crystal; system; theory; remark; mean ICOHP of the intact back bonds to Mo before the modification (lifted surface Mo bonded to 3 F of the added atoms) [eV]; mean ICOHP of the intact back bonds to Mo after the modification (lifted surface Mo bonded to 3 F of the added atoms) [eV]
(110) face of Mo carrying half a monolayer of O adatoms in threefold hollows with 2×1 periodicity, following adsorptive uptake of 14.3 F per nm²; 1.12 nm² cell; r²SCAN+rVV10; "a rebuilt layer, which a real surface needn't reach; from a provisional projection"; -1.44; -2.12